DFT results

We ran rev-vdW-DF2 on the surface reaction Ir(C₂H₅)(CO)₃(ads) + H(ads) → Ir(CO)₃(ads) + C₂H₆(ads) on Al/Ir-terminated IrAl(110) and found that its transition-state Ir–C bond length for the bond being broken is 2.37 Å, its carbon-hydrogen distance in the activated complex (bond being formed) is 1.63 Å, its absolute value of the transition-state imaginary frequency, frozen slab is 794 1/cm, its q_ads(TS), net Bader charge is -1.09 e and its ΔZPE‡ (forward) is 0.01 eV.

We ran rev-vdW-DF2 on the reaction Ir(EtCp)(cod)* → Ir(EtCp)* + cod* on Ir(111) precovered with 5.0 O per nm² (1.61 nm² cell, cod: 1,5-cyclooctadiene) (remark: the barrier may be too high, as the path starts above the reactants' lowest state; DFT didn't follow the whole path) and found that its transition-state Ir–C bond length for the bond being broken is 2.05 Å, its absolute value of the transition-state imaginary frequency, frozen slab is 141 1/cm, its q_ads(TS), net Bader charge is 0.52 e and its ΔZPE‡ (forward) is -0.18 eV.